Calculated properties

SrIrPdGaSn [P4/nmm]
functional: r²SCAN
interband ε2 (0.5 eV): 70
interband ε2 (0.75 eV): 46
interband ε2 (1 eV): 24
interband ε2 (1.25 eV): 22
interband ε2 (1.5 eV): 17
interband ε2 (2 eV): 15

Ta3Ru4Ge [Pmmm]
functional: r²SCAN
interband ε2 (0.5 eV): 32
interband ε2 (0.75 eV): 23
interband ε2 (1 eV): 24
interband ε2 (1.25 eV): 24
interband ε2 (1.5 eV): 21
interband ε2 (2 eV): 25